Calculated properties

PaUTi in P-3m1; r2SCAN; r2SCAN resistivity of a square wire of width 8 nm at room temperature 48.9 μΩ cm
ErHg2In in Fm-3m; r2SCAN; r2SCAN resistivity of a square wire of width 8 nm at room temperature 49.1 μΩ cm
LuCo2Si2 in I4/mmm; r2SCAN; r2SCAN resistivity of a square wire of width 8 nm at room temperature 18.0 μΩ cm
HfSiAs in P4/nmm; r2SCAN; r2SCAN resistivity of a square wire of width 8 nm at room temperature 29.4 μΩ cm
Heusler AgAuZn2; r2SCAN; r2SCAN resistivity of a square wire of width 8 nm at room temperature 17.1 μΩ cm
SrCu2Al2Si in Cmmm; r2SCAN; r2SCAN resistivity of a square wire of width 8 nm at room temperature 25.9 μΩ cm
rock-salt DyAs; r2SCAN; r2SCAN resistivity of a square wire of width 8 nm at room temperature 106.6 μΩ cm
Ti3B4C in R-3m; r2SCAN; r2SCAN resistivity of a square wire of width 8 nm at room temperature 32.1 μΩ cm
HfZrN2 in R-3m; r2SCAN; r2SCAN resistivity of a square wire of width 8 nm at room temperature 26.4 μΩ cm
TiV5B8 in P-4m2; r2SCAN; r2SCAN resistivity of a square wire of width 8 nm at room temperature 29.7 μΩ cm
RbAg2Au3 in P6/mmm; r2SCAN; r2SCAN resistivity of a square wire of width 8 nm at room temperature 24.4 μΩ cm
ScZr4B6C2 in R-3m; r2SCAN; r2SCAN resistivity of a square wire of width 8 nm at room temperature 35.0 μΩ cm
V3Be7Si2 in R3m; r2SCAN; r2SCAN resistivity of a square wire of width 8 nm at room temperature 44.2 μΩ cm
ZrRhIn in P-62m; r2SCAN; r2SCAN resistivity of a square wire of width 8 nm at room temperature 94.7 μΩ cm
Pt5HgZn4 in P4/m; r2SCAN; r2SCAN resistivity of a square wire of width 8 nm at room temperature 15.7 μΩ cm
W7N in Amm2; r2SCAN; r2SCAN resistivity of a square wire of width 8 nm at room temperature 22.5 μΩ cm
Y3SiSe2 in Immm; r2SCAN; r2SCAN resistivity of a square wire of width 8 nm at room temperature 31.6 μΩ cm
TaVSi in Pnma; r2SCAN; r2SCAN resistivity of a square wire of width 8 nm at room temperature 37.1 μΩ cm
MgHfIr2 in Fm-3m; r2SCAN; r2SCAN resistivity of a square wire of width 8 nm at room temperature 126.5 μΩ cm